{"formula": "TiNb4Ge3", "sg": "I4/mcm", "xc": "PET-OMAD-S (machine-learned potential)", "compression modulus [GPa]": 165}